Simulation summary

Calculations on interstitial Cu in MgCN2 (R-3m) with r2SCAN with HSE06 band edges yield a zero-phonon line for hole capture in charge state -1 of 3.45 eV, a Franck–Condon shift for hole capture at charge -1 of 1.09 eV, a mean energy of the phonons coupled to hole capture by a centre of charge -1 of 105 meV, a lower bound on the electron–phonon coupling strength (Huang–Rhys S) for hole capture at defect charge -1 of 10.4, a classical hole capture barrier (q = -1) of 1.27 eV and an emission peak energy for radiative hole capture in charge state -1 of 2.35 eV.
With r2SCAN with HSE06 band edges, we obtain for As on the Se site (AsSe) in Al3AgAs2Se2 (P-4m2) (in the growth that favours it most) (remark: further charges may be stable) a formation energy (charge 0, Fermi level at VBM) of 0.58 eV and a formation energy (charge -1, Fermi level at VBM) of 1.72 eV.
With r2SCAN, we obtain for the (10-11) facet of Ga2Mg3S6 (R3) (terminated by a half-occupied layer of Ga over S) an average surface energy of 0.60 J/m², an occupied surface-state level above the bulk VBM of 0.39 eV and an average tensile surface stress (τ11 + τ22)/2 of 0.0 N/m.
Calculations on a missing Mg atom (VMg) in tilasite (CaMgAsO4F) with r2SCAN with HSE06 band edges yield a number of singly occupied orbitals in the +3 charge state of 1, a number of singly occupied orbitals in the +2 charge state of 2, a number of singly occupied orbitals in the -1 charge state of 1 and a number of singly occupied orbitals in the -2 charge state of 0.00.